DFT results

Task: estimate the hybrid DFT (HSE06) result for a Sb substitutional on Ge neighboring a Ge vacancy in argutite (germanium(IV) oxide) (charge -2, spin 1/2, about C1 symmetry, nucleus: Sb with 6 O at 1.86 to 2.04 Å, part of the defect, 4.44 Å from the atom with the most spin) (remark: the isotropic part lacks core polarization).
Answer: ¹²¹Sb principal hyperfine coupling constant of smallest magnitude -3.11 MHz, ¹²¹Sb principal hyperfine coupling constant of intermediate magnitude -3.58 MHz and ¹²¹Sb HFC tensor principal component (largest in magnitude) -3.77 MHz